With DFT (PBEsol), we obtain for the band of the bend of OH bonded to two Al (mixed with the rock of CH3 bonded to Si; the 3rd highest in wavenumber of 3 such; 5 modes per cell) at the reacting site before the step O-SiMe3* + Al2Me6 → O-Al2Me5* + SiMe4 (earlier: SiMe3(NMe2) binds at O-H and loses NMe2 as HNMe2) on hydroxyl-covered (0001) face of alpha-Al₂O₃ with 15.3 bridged OH groups/nm² (cell area 1.4 nm²) (remark: not checked against measurements; rough, from few k-points) an IR intensity per cell summed over both in-plane directions of 740 km/mol.
With r2SCAN meta-GGA, we obtain for a Zn atom (neighbours O at 1.95, 1.97 and 1.98 Å; H at 1.66 Å; nearest metal Zn at 2.92 Å; 1.66 Å from the defect) at an O vacancy with one H 2.6 Å away (charge +1; as H on metal; the missing O was bonded to 1 In and 3 Zn; the metals nearest to the vacant site are Zn at 2.4 Å, Zn at 2.6 Å, Zn at 2.7 Å, In at 2.9 Å and Zn at 3.1 Å) in amorphous indium zinc oxide with an atomic In:Zn ratio of 1:5 (remark: not checked against measurements; a learned potential made the glass; includes a lasting rearrangement of the glass; without the cell's charged background, about 0.2 eV higher per unit of positive charge; with the core hole its sign may differ) an initial-state ΔBE(Zn 1s) vs. the Zn mean in the defect-free film of 0.81 eV and a Zn 1s BE shift (initial state only, same atom, defective minus pristine) of 0.60 eV.
With TASK on r²SCAN geometries, we obtain for AlSb (F-43m) with a substitutional germanium concentration of 1.1×10²¹ cm⁻³ (6.25% of the aluminum sublattice) (periodic doping, neutral charge state, lattice vectors held at pristine r2SCAN+rVV10 values, SOC off) (remark: not checked against measurements) a calculated mean height above the valence band edge of the majority-spin impurity band in the forbidden gap of 1.36 eV, a calculated offset from the valence band maximum to the bottom of the majority-spin in-gap dopant band of 0.96 eV, a calculated energy from the top of the valence band to the top of the majority-spin impurity band within the bandgap of 1.47 eV, a majority-spin in-gap impurity band (IB) filling factor of 93 %, a Ge site-projected character of the majority-spin impurity band (IB) within the bandgap of 21 % and a weight of the majority-spin in-gap impurity band on the neighbors of Ge of 53 %.
With r2SCAN meta-GGA, we obtain for an In atom (with a share of the trapped electrons; neighbours O at 2.12, 2.14 and 2.16 Å; nearest metal Zn at 2.54 Å; 2.86 Å from the defect) at interstitial H (charge -1; as a hydroxyl; nearest metals Zn at 2.3 Å, In at 2.6 Å, Ga at 2.8 Å, In at 2.9 Å and Zn at 3.0 Å) in amorphous In-Ga-Zn-O (In:Ga:Zn = 5:1:3) (remark: such values missed their lab check, which had only other elements; a learned potential made the glass; it may ionize in a larger cell; metals trap two of the electrons, and in HSE06 such forms are almost never as stable as charge +1) a QCC C_Q for In-115 of 314 MHz and an electric field gradient asymmetry parameter of 0.72.
Calculations on Sb at the hcp Ru Σ7 (213̄0)[0001] symmetric tilt GB (1 solute atom per 0.61 nm²) with DFT (PBEsol) (remark: the same calculation in r2SCAN missed its lab check) yield a solute binding energy at the most stable site relative to a substitutional site in bulk Ru, negative if bound of -1.49 eV.
With transition-state theory on PBEsol, we obtain for the Ir adatom on single-layer 1T-HfSe₂ (remark: the same calculation in r2SCAN+rVV10 missed its lab check on barriers; the prefactor is assumed, and may be tenfold off) a jump rate per path along the easiest diffusion direction at 25 °C of 200 s⁻¹, a jump rate per path along the easiest diffusion direction at 100 °C of 32000 s⁻¹, a jump rate per path along the easiest diffusion direction at 250 °C of 1.1e+07 s⁻¹ and a jump rate per path along the easiest diffusion direction at 400 °C of 3.1e+08 s⁻¹.
Calculations on SiH3SiHSiH3 adsorbed on Si-terminated CoSi2(111) precovered with 2.7 Me-amd per nm² (1.49 nm² cell, Me-amd: N,N'-dimethylacetamidinate) with RPBE//rev-vdW-DF2 (remark: the same calculation in rev-vdW-DF2 missed its lab check on clean surfaces; the layer has a lower arrangement that the search missed) yield an energy of formation from SiH₄(g) and H₂(g) of 1.72 eV.
With HSE06 hybrid DFT, we obtain for a pair made of a N atom occupying an O lattice site and a F atom occupying an O lattice site in hexagonal La₂O₃ (charge -1, spin 1/2, on the O site with 6 La at a mean 2.73 Å and the O site with 4 La at a mean 2.39 Å, about Cs symmetry, nucleus: La with 1 N at 2.30 Å and 6 O at 2.38 to 2.83 Å, 6.69 Å from the atom with the most spin) (remark: hardly checked against measurements for such a metal; this charge is never the stable one; the defect's images may have set the spin's place; the orbital term is left out, and may be large; the isotropic part lacks core polarization) an A_iso(¹³⁹La) of 31.1 MHz and an axial component T of the ¹³⁹La A-tensor (A∥ = a_iso + 2T) of -0.64 MHz.
Calculations on the reaction N-H* + Si2H6 → N-SiH2(SiH3)* + H2 (first ligand exchange) on β-Si₃N₄(0001) with NH₂ at 6.0 × 10¹⁴ cm⁻² and NH at 6.0 × 10¹⁴ cm⁻² (1.50 nm² supercell) with transition-state theory on RPBE//r²SCAN+rVV10 (remark: r2SCAN+rVV10 missed its lab check on barriers) yield a log10 of the reaction rate per free site (s⁻¹) from the gas phase at 1 Torr and 100 °C of -21.9, a log10 of the reaction rate per free site (s⁻¹) from the gas phase at 1 Torr and 200 °C of -17.0, a log10 of the reaction rate per free site (s⁻¹) from the gas phase at 1 Torr and 300 °C of -13.8 and a log10 of the reaction rate per free site (s⁻¹) from the gas phase at 1 Torr and 400 °C of -11.5.
With HSE06 (partly with r²SCAN force constants) + T-matrix and Boltzmann transport, we obtain for a Co atom occupying an In lattice site in ZB InAs (charge state -1, 3 unpaired electrons, free-carrier scattering neglected) (remark: the same calculation in r2SCAN missed its lab check on dopants that give free carriers; the defect's scattering is probably a little low; leaves out scattering by the defect's spin or reorientation) a κ_lat(300 K) at a defect concentration of 1×10¹⁷ cm⁻³ of 27.3 W/m·K, a k_L (300 K, defect conc. 1e18 cm⁻³) of 27.2 W/m·K, a lattice thermal conductivity at 300 K for a defect concentration of 1 × 10¹⁹ cm⁻³ of 26.4 W/m·K, a κ_ph (T = 300 K, N_def = 1 × 10²⁰ cm⁻³) of 21.5 W/m·K and a lattice thermal conductivity (LTC) with 1 × 10^21 defects/cm^3 at T = 300 K of 11.0 W/m·K.
With HSE06 hybrid DFT, we obtain for W on Ge's site in rutile GeO2 in P42/mnm (net spin 1 μB at charge +1 and 2 μB at charge 0) (remark: such values missed their lab check) a structural relaxation energy of the q = +1 state from the atomic positions of the q = 0 state of 0.85 eV, a S_HR in charge state +1, from the geometry of charge state 0 of 10, an effective vibrational energy ħΩ of the charge +1 state along the +1/0 configuration coordinate of 79 meV, a structural relaxation energy of the q = 0 state from the atomic positions of the q = +1 state of 0.83 eV, a S_HR in charge state 0, from the geometry of charge state +1 of 10 and an effective vibrational energy ħΩ of the charge 0 state along the +1/0 configuration coordinate of 77 meV.
Calculations on the insertion reaction HfI₄ + GeH₂ → Hf(GeH₂I)I₃ in the gas phase with ωB97X-D3(BJ) (remark: the bond is only partly broken in the product) yield a r(Hf···I) in the product (cleaved bond) of 2.88 Å, a Mayer bond order between the formerly bonded Hf and I atoms in the product of 0.60, a Hf-Ge distance in the product (new bond) of 2.68 Å, a Mayer bond order (MBO) of the newly formed Hf–Ge bond in the product of 0.79, a Ge-I distance in the product (new bond) of 2.63 Å and a Mayer bond order (MBO) of the newly formed Ge–I bond in the product of 0.75.
Calculations on Y on Ga's site in ZnInGaO4 in R3m (ordered model, neutral, 1e20 defects/cm³) with r²SCAN + T-matrix and Boltzmann transport (remark: this method missed its lab check; the real, disordered material conducts heat much less well) yield a κ_ph(300 K) along c of 16.3 W/m·K.
Calculations on an In atom (bonded to 5 O and 1 H; to 5 O without the defect; 2.29 Å from the defect) at interstitial H (charge -1; as H on metal; nearest metals Zn at 1.6 Å, In at 1.9 Å, In at 2.3 Å, Zn at 3.0 Å and Zn at 3.5 Å) in amorphous In-Ga-Zn oxide (In:Ga:Zn = 3:1:1) with r2SCAN meta-GGA (remark: not checked against measurements; a learned potential made the glass; usually not the lowest form at this charge; without the cell's charged background, about 0.2 eV higher per unit of positive charge; with the core hole its sign may differ) yield an initial-state ΔBE(In 1s) vs. the In mean in the defect-free film of 0.05 eV and an In 1s BE shift (initial state only, same atom, defective minus pristine) of 0.14 eV.
Calculations on the gas-phase reaction Al(CH3CH(CH3)O)(CH3)2 + SiCl(OSiH3)3 → Al(CH3CH(CH3)O)(CH3)Cl + Si(CH3)(OSiH3)3 (second reactant: a molecular model of a chloride; surface modeled: silica) with PBE0-D3(BJ)//ωB97X-D3(BJ) (remark: not checked against measurements; the pair has a much lower bound form, so the molecule may stay on the site instead) yield a molar reaction enthalpy Δ_rH at T = 298 K of -76.6 kJ/mol.
With r2SCAN meta-GGA, we obtain for S on O's site next to Sn on Si's site in α-quartz SiO2 in P3221 (in its lowest form at each charge) (remark: not checked against measurements) an E(0/−) - E_VBM of 5.15 eV, a dε(0/-1)/dP, referenced to the VBM of 73 meV/GPa and a linear pressure coefficient of E_CBM − ε(0/-1) of 20 meV/GPa.
With RPBE//rev-vdW-DF2, we obtain for CHNC(CH₃)NCH adsorbed on the Al/Ru-terminated RuAl(110) surface (remark: the same calculation in rev-vdW-DF2 missed its lab check; some starts fell apart, so it may be short-lived) a reaction energy to form it from the gases CH₄, NH₃ and H₂ of 6.25 eV.
Calculations on zinc blende AlN with Sr on 4.17% of the cation sites and Si on 4.17% of the cation sites (stress-free, one quasi-random Al44Sr2Si2N48 cell) with r²SCAN+rVV10 yield a unit-cell volume per cation site of 21.34 Å^3.
With HSE06 on r²SCAN+rVV10 geometries, we obtain for Al-substituted polar orthorhombic ZrO₂ with Al on 12.5% of cation sites and 3.12% of the O sites vacant to compensate it (0% biaxially strained (111) film, disorder represented by a single Zr₂₈Al₄O₆₂ SQS, concerted polarization flip along the tetragonal pathway) (remark: not checked against measurements; the polar phase is strongly distorted; the tetragonal structure is distorted; the reversed state isn't stable) an E_b to reach the tetragonal phase of 10.6 meV per formula unit.
With r2SCAN meta-GGA, we obtain for a Ga atom (bonded to 5 O; 4.00 Å from the defect) at interstitial H (charge -1; as a hydroxyl; nearest metals Zn at 2.3 Å, Ga at 2.4 Å, Ga at 2.5 Å, Zn at 2.6 Å and Ga at 3.3 Å) in amorphous Ga-Zn oxide (Ga:Zn = 2:1) (remark: not checked against measurements; a learned potential made the glass; it may ionize in a larger cell; metals trap two of the electrons; without the cell's charged background, about 0.2 eV higher per unit of positive charge; with the core hole its sign may differ) an initial-state ΔBE(Ga 1s) vs. the Ga mean in the defect-free film of 0.22 eV and a Ga 1s BE shift (initial state only, same atom, defective minus pristine) of 0.13 eV.
With r²SCAN on r²SCAN+rVV10 geometries, we obtain for a Co atom (in C11H10Co2O5; bonded to 5 C and Co) of the adsorbed product of the step CCTBA → CO* + C11H10Co2O5* (CCTBA dissociates at its Co-C bond) on HfO₂(1̄11) (monoclinic, clean surface) (areal coverage of 0.76 per square nanometer) (remark: the product may have lower forms) a ground-state q_Bader(Co) of 0.53 e, a Bader charge of Co with the core hole (hole charge included) of 0.37 e and a core-hole-induced increase in the adsorbate's Bader electron count (overestimates CT) of 0.18.
Calculations on the dissociation of adsorbed CH₃OH to adsorbed CH₂OH and H on Rh(111) with 1.9 preadsorbed acetylacetonate ligands per nm² (1.57 nm² cell, acac: acetylacetonate) with harmonic transition-state theory on rev-vdW-DF2 (remark: this method missed its lab check on clean surfaces' barriers; the barrier may be too high, as the path starts above the reactants' lowest state) yield a 200 °C forward rate constant, log10(k/s⁻¹) of 6.4, a 300 °C forward rate constant, log10(k/s⁻¹) of 7.5, a 400 °C forward rate constant, log10(k/s⁻¹) of 8.3 and a log10 of the backward rate constant in site⁻¹ s⁻¹ at 300 °C and unit coverages of 8.9.
Calculations on N on O's site near the interface of SiO2 on the polar faces of GaN (1.3 Å into the amorphous SiO2 from interface 1, the Ga face, (0001), of GaN against SiO2, at a site bonded to 1 Ga + 1 Si) with HSE06 hybrid DFT (remark: one site in one model; shallow levels aren't counted; includes a wider rearrangement of the stack) yield an equilibrium charge state with E_F = E_VBM of GaN of 3 e and a charge state with the lowest formation energy for E_F at the CBM of GaN of -1 e.
Calculations on a GaSe multilayer of 4 layers with stacking sequence AbbA, CaaC, AbbA, BaaB (stacking order: bottom → top, anions: uppercase) with rev-vdW-DF2 (remark: not checked against measurements; sensitive to the choice of valence shells) yield a distance between neighboring atomic planes at the interface of layers 1 and 2 from the bottom of 3.210 Å, a distance between neighboring atomic planes at the interface of layers 2 and 3 from the bottom of 3.206 Å and a distance between neighboring atomic planes at the interface of layers 3 and 4 from the bottom of 3.240 Å.